DFT results

| formula | symmetry | system | functional | work function Φ [eV] | lab value |
|---|---|---|---|---|---|
| (112) Cu2SmSi2 surface | I4/mmm | - | r2SCAN | 4.29 | - |
| (111) Hf3Ge2As4 surface | Pnma | - | r2SCAN+rVV10 | 4.37 | - |
| (011) orthorhombic Cr2B surface | - | - | r2SCAN | 4.02 | Cr2B (Fddd): work function 2.46 eV (extrapolated to 0 K from linear high-temperature dependence) |
| (102) Cu3SbTe4 surface | I-42m | - | r2SCAN+rVV10 | 5.08 | - |
| (21-30) Al2GaRh surface | P6_3/mmc | - | r2SCAN | 4.48 | - |
| (010) Rh2NbHf2B3 surface | Cmcm | - | PBEsol | 4.40 | - |
| (0001) Pt2Ta surface | P-3m1 | - | r2SCAN | 4.37 | - |
| TiAl2Ge | I4/mmm | (112) surface | r2SCAN | 4.17 | - |